DFT results

| crystal | space group | theory | remark | E_mix (ref. InGa₃O₆ and InAl₃O₆, both R3) [meV atom⁻¹] |
|---|---|---|---|---|
| indium aluminum gallium oxide InAlGa₂O₆ | R3, #146 | DFT (LDA) | doubtful: it includes the strain energy of another functional's geometry | 4.878 |